Calculated properties

Crystal & Space group & System & Theory & Remark & Result \\
\hline
rock-salt ZrO & Fm-3m & - & HSE06 & - & N(E) within ~0.4 eV of EF 0.359 states/eV per atom; maximum phonon frequency at Γ (simulation cell) 425.5 cm-1 \\
L12 Ni3Ga & - & - & r2SCAN & - & N(E) within ~0.4 eV of EF 0.656 states/eV per atom; electron spin polarization in an energy window around EF -51.67 %; maximum phonon frequency at Γ (simulation cell) 289.4 cm-1; highest spin magnetic moment among all atomic sites 0.358 μ_B \\
PtMg2 & Fm-3m & - & r2SCAN & doubtful & N(E) within ~0.4 eV of EF 0.307 states/eV per atom \\
rhombohedral Nb2VS3 & R32 & - & HSE06 & - & N(E) within ~0.4 eV of EF 0.529 states/eV per atom \\
ZnInAl & P4/nmm & - & PBEsol & doubtful & N(E) within ~0.4 eV of EF 0.328 states/eV per atom \\
Cu2AuAsSe4 & I-42m & - & LDA & - & N(E) within ~0.4 eV of EF 0.419 states/eV per atom \\
trigonal Pd9Mg2Cd & P-3m1 & - & r2SCAN & - & N(E) within ~0.4 eV of EF 0.796 states/eV per atom \\
rhombohedral YZrCo3Al & R3m & - & vdW-DF-cx & - & N(E) within ~0.4 eV of EF 1.015 states/eV per atom; E_mix (ref. Zr2Co3Al and Y2Co3Al, both R-3m) 28.10 meV per atom \\
monoclinic Ba2SrAu3O6 & C2/m & - & r2SCAN & - & N(E) within ~0.4 eV of EF 1.117 states/eV per atom; maximum phonon frequency at Γ (simulation cell) 674.1 cm-1; E_mix (ref. BaAuO2 and SrAuO2, both R-3m) 1.661 meV per atom \\
Y6P3TeSe2 & C2/m & on the lattice of Sc6P3TeSe2 & PBEsol & - & N(E) within ~0.4 eV of EF 0.292 states/eV per atom \\
pyrite-type PtSb2 & Pa-3 & -0.75% biaxial strain in the (001) plane & mBEEF & - & N(E) within ~0.4 eV of EF 0.141 states/eV per atom; strain-induced change in total energy 2.235 meV per atom; average in-plane stress (σxx + σyy)/2 (tensile > 0) -2.216 GPa \\
tetragonal W3NbSi8 & P4/mmm & - & AM05 & - & N(E) within ~0.4 eV of EF 0.195 states/eV per atom \\